| compound | case | theory | remark | result |
|---|---|---|---|---|
| F adsorbed on clean W(100), coverage 15.0 nm⁻² | reaction 1/2 F2(g) → F(surface), A = 0.80 nm² per surface cell | rev-vdW-DF2//r2SCAN+rVV10 | r2SCAN+rVV10 missed its lab check; r2SCAN+rVV10's magnetism here may be an artefact | mean energy change of the reaction on going from zero to this coverage -4.18 eV; avg. reaction energy, initial coverage 10.0 nm⁻², final coverage as stated -3.59 eV |
| bare MgO(100) surface | ordered monolayer of the phosphonic acid C4H11O3P (R-PO(OH)2 → RPO3H* + H*, R = butyl, H* on a surface anion) | optB88-vdW on rev-vdW-DF2 geometries | not checked against measurements; a small difference, which magnifies errors | incremental reaction energy per added molecule (3.25 → 3.79 nm⁻², negative if exothermic) -2.0 eV |